LaPt4CuGa2 (R-3m), (11-20) surface, 8.5 Å film; HSE06; N(E) within ~0.2 eV of E$_F$ 0.424 states/eV per atom
blossite (Cu$_2$V$_2$O$_7$), (010) face, 15.2 Å film; HSE06 (remark: not the ground state); VBM depth below vacuum 7.84 eV
Cs1 Te1 Tl1 (No. 156), (11-20) face, 12.4 Å film; PBEsol; electron affinity (EA) 2.71 eV
Ir2 Pd1 Y4 (No. 166), (0001) face, 15.6 Å film; rMS-RPBEl; N(E) within ~0.2 eV of E$_F$ 0.573 states/eV per atom
Nb1 S3 Te3 W2 (No. 8); optB86b-vdW (remark: doubtful: it includes the strain energy of another functional's geometry); ΔE$_f$ -0.59 eV/atom
Ga1 Mg1 (No. 63), (110) face, 11.0 Å film; optB86b-vdW; work function φ 3.58 eV
Cu1 Ge1 P2, thin (110)-oriented layer, about 8 Å thick (on the ordered crystal's own axes), with As for the outermost P; PBEsol; work function φ 4.91 eV
Mg4 Pt3 (No. 166), substitutional Ni impurity at the Pt site (Ni$_\text{Pt}$) (14-fold site), 1 in 12; MACE-MPA-0 (machine-learned potential); substitution energy E$_{sub}$ 1.31 eV
Ba4 O6 Pt1 (No. 167), substitutional In impurity at the Pt site (In$_\text{Pt}$), 1 in 4; PBEsol (remark: doubtful: the moment doesn't fit the electron count, so bands are partly filled on this k-mesh); total magnetization of the cell 0.664 μ_B; max. atomic spin moment m$_s$ 0.088 μ_B
Ba2NiP (R3m), Sr substituting for Ba (site 2 of 2), 1 in 14; PET-MAD-S 1.6 (machine-learned potential); substitution energy E$_{sub}$ 0.02 eV
Ba1 F5 Y1 (No. 123); WC; calculated max. energy gap near E$_F$ 6.538 eV; calculated HOMO-LUMO gap 6.538 eV
Ca2 Cl3 O2 (No. 12); MACE-MPA-0 (machine-learned potential) (remark: doubtful: it relaxed to a cell whose proportions differ from the given one's by over 8%); VRH shear modulus G 10.85 GPa; isotropic Young's modulus in the Voigt–Reuss–Hill (VRH) scheme 28.35 GPa; ν (Hill average) 0.307; speed of sound (longitudinal, polycrystalline) 4.110 km/s; transverse elastic wave velocity in the polycrystal 2.169 km/s; Debye temperature from elastic constants 255.8 K
Au2SnBi2 (P21/m); PBEsol; N(E) within ~0.2 eV of E$_F$ 0.390 states/eV per atom
Li2PtO3 (C2/m); PBEsol; B$_0$ 112 GPa
NaAg3S2 (Fd-3m), neutral S vacancy, 24-atom cell; HSE06; calculated max. energy gap near E$_F$ 1.162 eV; calculated HOMO-LUMO gap 1.162 eV
K1 Na1 Se2 Zn1, thin (001)-oriented layer, about 8 Å thick (on the ordered crystal's own axes), with S for the outermost Se; rMS-RPBEl; VBM depth below vacuum 4.49 eV
ZrTi3Ge3Si5 (P2); PBEsol; N(E) within ~0.4 eV of E$_F$ 0.372 states/eV per atom
Ga5AlP5As (P1), O substituting for P (site 4 of 5), 1 in 10; r²SCAN; total magnetization of the cell 0.990 μ_B; max. atomic spin moment m$_s$ 0.326 μ_B
Ag8 Al4 Y1 (No. 12), substitutional Pb impurity at the Ag site (Pb$_\text{Ag}$) (12-fold site), 1 in 16; GAM; N(E) within ~0.4 eV of E$_F$ 0.308 states/eV per atom
MgRuIrGe (F-43m), (110) surface, 8.5 Å film; WC; N(E) within ~0.2 eV of E$_F$ 0.772 states/eV per atom
Ba2 Pd1 Rh3 Sb4 (No. 115), neutral Sb-on-Rh antisite defect (Sb$_\text{Rh}$) (5-fold site), 30-atom cell; HISS; N(E) within ~0.4 eV of E$_F$ 0.402 states/eV per atom
S4 Se2 Sn3 (No. 2), nanosheet, 2 layers; PET-OMat-S+D3(BJ) (machine-learned potential); cleaving energy 0.34 J m⁻²
Hf1 S8 Ti2 Zr1 (No. 12), nanosheet, 1 layer; r²SCAN; VBM depth below vacuum 6.37 eV
Br1 Cu1 O2, thin (11-20)-oriented layer, about 9 Å thick (on the ordered crystal's own axes), with Ag for the outermost Cu; PBEsol; nearest-neighbor distance averaged over all atoms 1.968 Å; z$_{max}$ − z$_{min}$ of the atomic positions 8.055 Å; shortest interatomic distance between a substituted site and the remainder of the film 2.062 Å
Ge9 Si5 (No. 8), substitutional Sb impurity at the Ge site (Sb$_\text{Ge}$) (site 2 of 9), 1 in 27; LDA (remark: doubtful: it includes the strain energy of another functional's geometry); substitution energy E$_{sub}$ 1.02 eV
Co2FeSi (Fm-3m), Nb substituting for Fe, 1 in 8; PBEsol+DMFT; largest persistent d-electron local moment in the paramagnet 2.521 μ_B; maximum equal-time d-shell moment 2.724 μ_B
Cu4 Pd1 Pt4 (No. 139); AM05; N(E) within ~0.4 eV of E$_F$ 0.834 states/eV per atom
Ag2 Ga1 Zn8 (No. 12), (100) face, 6.7 Å film; r2SCAN+D3(BJ)-ATM; N(E) within ~0.2 eV of E$_F$ 0.255 states/eV per atom
stannite Cu$_2$ZnGeSe$_4$, substitutional As impurity at the Se site (As$_\text{Se}$), 1 in 16; HSE06 (remark: doubtful: the k-mesh, or the interpolation on it, may be too coarse); substitution energy E$_{sub}$ 1.35 eV
O7 Ru1 Y3 (No. 20), substitutional Co impurity at the Ru site (Co$_\text{Ru}$), 1 in 4; HSE06 (remark: not the ground state); substitution energy E$_{sub}$ 2.08 eV
Ca1 Cu1 La1 Se2 Te1 (No. 63), substitutional As impurity at the Te site (As$_\text{Te}$), 1 in 6; MS-B86bl (remark: doubtful: it includes the strain energy of another functional's geometry); substitution energy E$_{sub}$ 1.32 eV
Rh4Zn2SnSi (P4/mmm), neutral C interstitial, 32-atom cell, from the pure elements; r²SCAN; formation energy E$_f$ 2.29 eV